DFT results

When the (010) surface of Y3Si2O8Cl (space group #62) (terminated by a half-occupied layer of YCl, with O beneath, from the bulk band edges) is calculated with HSE06, the electron affinity (EA) is 0.79 eV. We ran r2SCAN on the (0001) surface of AgTi3S6 (space group #163) (Ag-terminated, with 3 S beneath and, on the other side, terminated by 3 S, with 3 Ti beneath) and found that its surface energy γ̄ (mean of top and bottom surfaces) is 0.37 J m⁻² and its isotropic part of the mean tensile surface stress is -0.1 N/m. We ran r2SCAN on the (10-11) surface of hcp Ho (space group P63/mmc) (ending in Ho over Ho) and found that its Ho surface-atom displacement along the outward normal, referenced to the slab center is -0.10 Å. We ran r²SCAN with HSE06 band edges on N vacancy in ZnGaON (space group Pca21) (in equilibrium with the phases into which the crystal would decompose) (remark: further charges may be stable) and found that its formation energy (charge +3, Fermi level at VBM) is -1.24 eV, its formation energy (charge +2, Fermi level at VBM) is -0.52 eV, its formation energy (charge +1, Fermi level at VBM) is -0.01 eV and its formation energy (charge 0, Fermi level at VBM) is 2.64 eV. When interstitial O in SnGe3O8 (space group Immm) is calculated with HSE06, the emission linewidth at 300 K for electron capture by the +1 charge state is 0.79 eV. When the (20-1) surface of Ba2Ta6O15(TeO3)2 (space group #12) (terminated by a half-occupied layer of O, with 3 O beneath) is calculated with r2SCAN, the energy of occupied surface states above the valence band maximum is 0.19 eV and the mean in-plane tensile surface stress is 1.5 N/m. We ran HSE06 on the (110) surface of Ag2Ga2Se3S (space group #5) (Ag-terminated, with Se beneath, from the bulk band edges) and found that its ionization energy is 5.85 eV. We ran r²SCAN with HSE06 band edges on Al replacing Hf in Hf2ON2 (space group #139) (growth conditions most conducive to defect formation) (remark: further charges may be stable) and found that its formation energy (charge 0, Fermi level at VBM) is 3.73 eV and its formation energy (charge -1, Fermi level at VBM) is 4.10 eV.